{"compound": "Zn2InGaAl2O8", "space_group": "C2/m", "method": "DFT-PBE", "remark": "doubtful: it includes the strain energy of another functional's geometry", "mixing enthalpy with respect to Imma ZnInAlO4 and Imma ZnGaAlO4 [meV per atom]": 5.073}